Crystal	Case	Theory	Remark	Result
gas-phase protolysis Sc(Me-amd)Cp2 + HCl → Sc(Me-amd)CpCl + CpH	Me-amd: N,N'-dimethylacetamidinate	ωB97M-V//ωB97X-D3(BJ)	this method missed its lab check on activation energies; a lower saddle may exist	ΔH‡ (298 K, singlet path, vs. separated reactants) 39.2 kJ mol⁻¹
m-hafnium dioxide	Hg atom occupying a Hf lattice site, charge -3, spin 1/2, about C1 symmetry, nucleus: O with 3 Hf at 2.03 to 2.15 Å, 2.55 Å from the atom with the most spin	hybrid DFT (HSE06)	this charge is never the stable one	oxygen-17 hyperfine interaction tensor eigenvalue closest to zero -63.1 MHz; ¹⁷O HFC principal value Aii (second largest in magnitude) -63.3 MHz; largest-magnitude principal value of the ¹⁷O hyperfine tensor -77.8 MHz; core spin-polarisation contribution to A_iso(¹⁷O) 2.83 MHz
beta-trisilicon tetranitride	complex of a Mg atom occupying a Si lattice site and Si on the N site, on the N site with 3 Si neighbours at a mean 1.73 Å, net spin 1 μB at charge +2 and 0 μB at charge +1, in a metastable form at charge +2	DFT (r2SCAN)	such values missed their lab check	relaxation energy in charge state +2, from the equilibrium geometry of charge state +1 1.06 eV; Huang–Rhys factor for lattice relaxation after the charge-state change +1 → +2, evaluated in charge state +2 17; effective phonon energy ħΩ in charge state +2, along the +2/+1 configuration coordinate 54 meV; relaxation energy in charge state +1, from the equilibrium geometry of charge state +2 1.17 eV; Huang–Rhys factor for lattice relaxation after the charge-state change +2 → +1, evaluated in charge state +1 21; effective phonon energy ħΩ in charge state +1, along the +2/+1 configuration coordinate 50 meV
amorphous InGaZnO4	reaction Zn-O + H2 → Zn-H + H-O of one molecule with one Zn-O bond, at one 2.06 Å bond picked as typical, with the attacked Zn bonded to 5 O, and the leaving O to 2 Zn and 2 In at angles of 84°, 115° and 138° to the bond	r²SCAN+rVV10	a learned potential made the glass	calculated Eg (Γ point, unreacted cell without the molecule) 1.49 eV; calculated supercell band gap at Γ with the unreacted molecule nearby 1.59 eV